DFT results

Calculations on Sc4Te5Se [C2, No. 5] with HSE06 yield a ΔH_mix relative to Sc2Se3 (R-3c) and Sc2Te3 (R-3c) of 13.54 meV atom⁻¹.